Formula & Symmetry & Theory & Average electron effective mass [m_0] \\
\hline
gallium aluminum nitride (GaAlN2) & Cm & AM05 & 0.25 \\